DFT results

Cu₂O in Pn3̄m, no. 224, +2.4% (111) biaxial strain, out-of-plane dimension fixed by GGA-PBEsol -> mean NN distance 1.868 Å, shortest O nearest-neighbour distance 1.866 Å, maximum first-shell bond length around oxygen 1.871 Å
Mg₆O₇Zn in C2/m, no. 12, +1% (100) biaxial strain, out-of-plane dimension fixed by GGA-PBEsol -> mean NN distance 2.117 Å, shortest Zn nearest-neighbour distance 2.147 Å, maximum first-shell bond length around zinc 2.150 Å
BRe₃ in Cmcm, no. 63, [100] axis strained by -1.5%, remaining dimensions unchanged by GGA-PBEsol -> mean NN distance 2.210 Å, shortest B nearest-neighbour distance 2.197 Å, maximum first-shell bond length around boron 2.223 Å
CdHgSeTe in R3m, no. 160, +3% (0001) biaxial strain, out-of-plane dimension fixed by GGA-PBE -> mean NN distance 2.801 Å, shortest Se nearest-neighbour distance 2.753 Å, maximum first-shell bond length around selenium 2.812 Å
Ba2ZrHfO6 in P4/mmm, on the lattice of Ba2ZrTiO6 by GGA-PBE -> mean NN distance 2.232 Å, average distance from the Hf site to its 6 nearest neighbors 2.061 Å
O₃SnSr in Pm3̄m, no. 221, lattice parameters set to SrRuO₃ values by r²SCAN -> mean NN distance 2.137 Å, average distance from the Sn site to its 6 nearest neighbors 1.973 Å
SiIn in F-43m by DFT-LDA -> mean NN distance 2.575 Å, lattice constant a 5.946 Å, average distance from the In site to its 4 nearest neighbors 2.575 Å
Pb₂SSeSn₂Te₂ in Pm, no. 6, +1% (001) biaxial strain, out-of-plane dimension fixed by GGA-PBE -> mean NN distance 3.023 Å, shortest Pb nearest-neighbour distance 2.891 Å, maximum first-shell bond length around lead 3.468 Å